ZrHf<sub>3</sub>O<sub>8</sub> (space group I-42m), V<sub>Hf</sub><sup>0</sup> (site 2 of 2), cell size N<sub>atoms</sub> = 24 by DFT (PBEsol) => mean radial displacement of the defect's first coordination shell (positive outward) 0.280 angstrom, maximum change in position of a host atom 0.376 angstrom